Within r²SCAN+rVV10, Fe5B2 in Cmmm, orthorhombic is found to have an atomic volume of 10 A^3/atom.